reaction RuCp2(g) + 5 H2(g) → Ru(s) + 5 C2H4(g) | optB88-vdW//rev-vdW-DF2 (remark: this method missed its lab check, putting depositions too far uphill) | reaction free energy with each gas at 1 bar (200 °C): 0.03 eV | reaction free energy with each gas at 1 bar (300 °C): -0.03 eV | reaction free energy with each gas at 1 bar (400 °C): -0.07 eV